First-principles data

Task: estimate the PET-OMAD-S (machine-learned potential) result for Al2PN (space group P4/mmm, no. 123).
Answer: AlN–AlP mixing energy (Fm-3m endmembers as reference) 624.4 meV/atom